DFT results

Compound, Symmetry, Functional, Remark, Formation enthalpy [eV atom⁻¹]
Sc2InSe, R3m, optB86b-vdW, doubtful: it includes the strain energy of another functional's geometry, -0.99